Simulation summary

According to WC, Ti substituting for Ga (site 2 of 4) in CdGa4P4S [Cm] (1 in 12) (remark: doubtful: it includes the strain energy of another functional's geometry) has a substitution energy of 0.4 eV. According to r2SCAN+SOC, the (100) surface of BaInP [Pnma] (7.6 Å film) has a work function of 3.2 eV. At the DFT-PBEsol level, Mg1 Pb2 S1 Se2 (010) [Imm2] (5.9 Å film) shows a surface energy of 0.2 J/m². At the SCAN+rVV10 level, a Ru-for-Co substitution (14-fold site) in Co5 Si3 U1 [P4/mmm] (5% Ru) shows a density of states within about 0.4 eV of the Fermi level of 0.959 states/eV per atom, a spin polarisation near the Fermi level of 53.63 %, a net spin moment of the cell of 28.63 μB and a largest spin moment on one atom of 2.059 μB.